Simulation summary

A surface Al atom (bonded to 3 N, and to Cl of the adsorbate; level with the adsorbate-free surface's top heavy atom; one of 2 alike) beside reacted Si2Cl6 (split into Cl4Si2 (on Al and N) and 2 × Cl (on Al)) on clean (10-10) surface of AlN (at a coverage of 1.08/nm²) was studied in r2SCAN ΔSCF on r2SCAN+rVV10 geometries (remark: its lab check passed, but had no case like this; other products may be lower), where its core-level Al 2p3/2 binding-energy shift (relative to the substrate's own line) equals 1.73 eV, its initial-state part of the Al 2p3/2 shift (relative to the substrate's own line) equals 1.69 eV and its final-state (screening) part of the Al 2p3/2 shift (relative to the substrate's own line) equals 0.04 eV.
Within PBEsol ΔSCF on r2SCAN+rVV10 geometries, a surface Al atom (bonded to 4 O, and to N of the adsorbate; 1.8 Å below the adsorbate-free surface's top heavy atom) beside intact adsorbed Zr(NMe2)4 on OH-terminated amorphous Al2O3 (7.2 OH nm⁻²) (at a coverage of 0.45/nm²) (remark: its lab check passed, but had no case like this; one small patch, and a learned potential made the glass; the surface is metastable, as it has a lower form; at best metastable, as a reacted form is lower) is found to have a core-level Al 2p3/2 binding-energy shift (relative to the substrate's own line) of 0.17 eV.